Simulation summary

## TmAu(100) on MgSb2O6(001), coincidence cell 2
r2SCAN+rVV10 results
remark: this method failed a lab check: work of separation
work of separation: 5.67 J/m2

## BeTe(110) on AlInN2(100) [wurtzite (11-20)]
r2SCAN+rVV10 results
work of separation: 1.38 J/m2
shortest interfacial contact distance: 1.53 Å
interface dipole Δ: 0.632 eV

## WS2(0001) on rhombohedral MoS2(0001)
r2SCAN+rVV10 results
work of separation: 0.363 J/m2
shortest interfacial contact distance: 3.54 Å
interface dipole Δ: -0.0322 eV

## TiN(100) on CaO(100)
r2SCAN+rVV10 results
remark: this method failed a lab check: work of separation
work of separation: 0.632 J/m2